Computed values

Formula; Case; Theory; Remark; Result
aqueous cleavage of the Sn-O bond of Sn(OH)3-OSi(OH)3 (a cluster model of a silicate of Sn) by acid hydrolysis with H3O⁺; 3 further explicit waters, etchant at 1 mol/L, hydrolysis; LC-ωPBE-D3(BJ)/SMD//B3LYP-D4; "this method missed its lab check; the change with temperature is unreliable; the metal has fewer neighbors than in many solids, so may react far more easily than its film; the metal may hold too few waters; ωB97M-V's barriers on metals are below measured ones; forms with a further bridge, which can be much lower, were left out"; "log10 of the Eyring rate constant per bond (s⁻¹) at 80 °C and 1 M etchant 6.2; log10 of the Eyring rate constant per bond (s⁻¹) at 160 °C and 1 M etchant 7.3"
In-Ga-Zn oxide (amorphous, 1:4:1 metal atomic ratio); "In atom (bonded to 5 O; 4.00 Å from the defect) at an O vacancy holding one H (charge +1; as H on metal; the missing O was bonded to 3 Ga; nearest metals Ga at 1.8 Å, Ga at 2.0 Å, Ga at 2.1 Å, Ga at 2.8 Å and Ga at 3.4 Å)"; r2SCAN; "not checked against measurements; a learned potential made the glass; without the cell's charged background, about 0.2 eV higher per unit of positive charge; with the core hole its sign may differ"; "initial-state In 1s core-level binding energy shift relative to the In average in the defect-free film 0.39 eV; In 1s binding energy shift without final-state effects, relative to the same atom in the absence of the defect 0.10 eV"
gas-phase reaction between WOCl4 and SiH4 yielding the addition product WH(SiH3O)Cl4; -; CCSD(T)//ωB97X-D3(BJ); "not checked against measurements; its basis overbinds saddles with such heavy atoms, so the barrier is probably too low"; ΔH‡ (298 K, singlet path, vs. separated reactants) 101.4 kJ mol⁻¹
amorphous Al2O3 with 7.2 OH per nm²; "reaction [C5H7O2]* + Mo(CO)6 → [C5H7O2]Mo(CO)5* + CO at a full inhibitor layer of acetylacetone (enol) (bound by Hacac + OH* → C5H7O2* + H2O; 3.6 per nm²), 1.11 nm² cell"; r2SCAN+rVV10; "one patch of a glass that a learned potential made; the slab has a lower form"; "Bader atomic charge of the O atom taking part in the reaction, at the transition state -1.22 e; Bader atomic charge of the Mo atom taking part in the reaction, at the transition state 1.46 e; Bader atomic charge of the C atom taking part in the reaction, at the transition state 1.16 e"
unsupported 6-cation-layer HfO2 (001) slab cleaved from the monoclinic P21/c phase; with 1 × (O replaced by 2 Cl) on each face per 26 Å² cell; r2SCAN+rVV10; not checked against measurements; "tensile (+) or compressive (−) surface stress along the cell's 5.09 Å axis -0.30 N/m; surface stress ⊥ 5.09 Å cell edge (+ tensile, − compressive) -4.21 N/m; absolute in-plane shear surface stress parallel to the 5.09 Å cell edge 1.60 N/m"
vacant Si site on the Si-terminated (021) facet of ZrSi2 in the C49 structure; top atoms shifted to the lowest form found in the cut's own cell; PBEsol; "the same calculation in r2SCAN missed its lab check on pure metals' adatoms; uses lower magnetic states in which it wasn't relaxed"; "Em∥, migration barrier in the [100] direction 0.57 eV; E_f + Em, diffusion ∥ [100], stoichiometric, 300 °C 1.44 eV"
4H-SiC (P63mc) with Sn on 2.78% of the C sites (1.3×10²¹ cm⁻³); periodic array of neutral dopants, site beside 4 Si (hexagonal), at the undoped r2SCAN lattice, site symmetry 3m, no spin-orbit coupling; HSE06 on r2SCAN geometries; "not checked against measurements; another form is close in energy, and other methods may prefer it"; dopant scattering strength for electrons 0.40 eV from the band edge at scattering vector 0.79 Å⁻¹, as rms matrix element times cell volume 64 eV Å³
dissociative electron attachment to gas-phase C3F6 forming CF3⁻ and C2F3; parent molecule: hexafluoropropene; ωB97M-V//ωB97X-D3(BJ); not checked against measurements; thermodynamic threshold energy at 0 K 2.95 eV
Si in place of one Cu atom 2.1 Å below the Cu(111) surface; -; rev-vdW-DF2; -; "height h of Si above the top atoms of the bare surface -2.09 Å; off-centre displacement of the silicon atom 0.03 Å; Si–Cu NN distance 2.52 Å; Bader charge of the silicon atom 0.17 e; greatest distance moved by a host atom 0.02 Å"
splitting of chemisorbed SiH3Cl into adsorbed SiH2Cl and a hydrogen adatom on Si-terminated NiSi2(111); -; harmonic transition-state theory on rev-vdW-DF2; this method missed its lab check on barriers; "log10 of the rate constant of the forward reaction in s⁻¹ at 200 °C 6.8; log10 of the rate constant of the forward reaction in s⁻¹ at 300 °C 7.6; log10 of the rate constant of the forward reaction in s⁻¹ at 400 °C 8.2; base-10 logarithm of the per-site reverse rate constant in s⁻¹ at 300 °C and unit coverages 1.9; log10 of the reactive sticking coefficient at 300 °C -5.1"
splitting of chemisorbed CH2C into adsorbed CHC and a hydrogen adatom on Si-terminated Mo5Si3(110); -; rev-vdW-DF2; not checked against measurements; ΔE_rxn (species adsorbed separately) 0.29 eV
pristine RuAl(110); "surface Ru atom (bonded to 6 Al and 4 Ru, and to Cl and Al of the adsorbate; 0.1 Å above the adsorbate-free surface's top heavy atom) beside reacted AlCl3 (split into AlCl2 (on Ru) and Cl (on Al and Ru)), coverage 1.00 per nm²"; r2SCAN on r2SCAN+rVV10 geometries; other products may be lower; "Q_Bader of Ru (ground state) -1.68 e; Bader charge of Ru with the core hole (hole charge included) -1.49 e"